First-principles data

| crystal | case | functional | remark | ¹¹⁵In isotropic hyperfine constant [MHz] | ¹¹⁵In dipolar hyperfine coupling T (A∥ = A_iso + 2T) [MHz] |
|---|---|---|---|---|---|
| Si | In(Si)–Crᵢ center, charge 0, spin 5/2, about C3v symmetry, nucleus: In with 4 Si at 2.45 to 2.60 Å and 1 Cr at 2.64 Å, part of the defect, 2.64 Å from the atom with the most spin | PBEsol on HSE06 geometries | rough, as it's sensitive to the k-mesh; the isotropic part lacks core polarization | -5.77 | -4.06 |